DFT results

| compound | space group | theory | remark | highest zone-center phonon frequency [cm-1] |
|---|---|---|---|---|
| TiAu₂ | P4/nmm, No. 129 | PET-MAD-S 1.6 (machine-learned potential) | without LO-TO splitting | 274 |